First-principles data

Compound  System  Functional  Remark  Migration barrier along the easiest direction, referenced to bulk [eV]  Migration barrier in the easiest direction minus the bulk's, plus the segregation energy [eV]
migration of the Al self-interstitial along the Σ5 (310)[001] STGB in CsCl-type RuAl  -  DFT-r2SCAN  not checked against measurements; may depend on the cell's width; the defect's lowest form includes an antisite, and might come apart; a path might leave an antisite behind  1.17  -2.64
diffusion of the Al self-interstitial along the coincidence interface of RuAl(110) with Ta-terminated WC-type TaN(0001)  matched at 6:10 surface cells, rotated by 24.7°, TaN strained by 1.6% and -0.5%  DFT-r2SCAN  this method missed its lab check; an idealized interface; the defect's lowest form includes an antisite, and might come apart; a path might leave an antisite behind  0.71  -0.47